Calculated properties

* GaP, Mg-Mg pair (Mg_{Ga}–Mg_{Ga}): r²SCAN binding energy (positive if they attract) (Mg_Ga(-1) + Mg_Ga(-1) → Mg_Ga–Mg_Ga(-2)) -0.33 eV
* V2MoFe(111) surface (Fm-3m, no. 225), top layer a half-occupied layer of Fe, then V: r²SCAN work function 4.05 eV
* PdGeO4 (C2/m, no. 12), self-trapped hole polaron: r2SCAN+rVV10 trapping energy 0.07 eV, level above valence band 0.52 eV, distortion energy 0.45 eV
* SrAgBiSe3(10-1) surface (P21/m, no. 11), top layer Sr, then Se: r2SCAN+rVV10 outer atoms move out from slab middle (Sr) -0.53 Å
* CuV3O8(001) surface (P-1, no. 2), top layer Cu, then O and, on the other side, top layer O, then O and V: r²SCAN mean surface energy 0.63 J/m², empty surface states below conduction bottom 0.15 eV, mean tensile surface stress averaged over directions -0.9 N/m
* c-BAs, As-As pair (As_{B}–As_{B}): r²SCAN binding energy (positive if they attract) (As_B(+1) + As_B(+2) → As_B–As_B(+3)) -0.74 eV, binding energy (positive if they attract) (As_B(+1) + As_B(+1) → As_B–As_B(+2)) -0.31 eV, binding energy (positive if they attract) (As_B(0) + As_B(+1) → As_B–As_B(+1)) 0.21 eV, binding energy (positive if they attract) (As_B(0) + As_B(0) → As_B–As_B(0)) 0.44 eV
* Rb2HfF6(0001) surface (P-3m1, no. 164), top layer Rb, then 3 F, from the bulk band edges: HSE06 electron affinity 0.10 eV
* beta-Si3N4 (P63/m), C on Si's site next to Mg on Si's site: HSE06 (remark: the host may rearrange around C_Si–Mg_Si(+1)) transition level above valence band (+1/0) 0.58 eV, transition level below conduction band (+1/0) 5.19 eV
* Ag3PS4 (Pmn21, no. 31), O substituting for S (O_{S}), site 2a at 0 0.81 0.16: r2SCAN with HSE06 band edges transition level above valence band (0/-2) 1.91 eV, transition level below conduction band (0/-2) 0.33 eV
* Ca5(BO3)3F (Cm, no. 8), interstitial F (F_{i}): HSE06 (remark: further charges may be stable) transition level above valence band (0/-1) 1.03 eV, transition level below conduction band (0/-1) 5.01 eV
* La2Bi0.267Te0.733O2 (I4/mmm, no. 139), substitutionally disordered alloy: r²SCAN mixing energy 14.4 meV/atom, interaction parameter 0.367 eV per shared site, density 6.64 g/cm³, volume above Vegard's law 0.8 %
* BaCaVO(PO4)2(10-2) surface (P21/c, no. 14), top layer Ba, then O: r2SCAN+U calculated gap at face 2.30 eV